Simulation summary

[DFT-r2SCAN] Pd2Al3 in P-3m1, No. 164, D5_13, shear on the (10-11) plane in the [-12-10] direction, remaining stresses relaxed to zero (remark: the indices depend on the axes' setting, which may be turned 180° about c from the usual one): length of the most stretched Pd–Al bond at 0% shear strain = 2.565 Å, length of the most stretched Pd–Al bond at 1.4% shear strain = 2.579 Å, length of the most stretched Pd–Al bond at 3.5% shear strain = 2.602 Å, length of the most stretched Pd–Al bond at 7% shear strain = 2.643 Å, length of the most stretched Pd–Al bond at 10.5% shear strain = 2.688 Å, length of the most stretched Pd–Al bond at 14% shear strain = 2.735 Å